Simulation summary

At the WC level, Cd5STe3Se (P1, triclinic) (remark: doubtful: it includes the strain energy of another functional's geometry) shows an energy of mixing from Cd5STe4 and Cd5SSe4 in the I-4 structure of 3.797 meV/atom.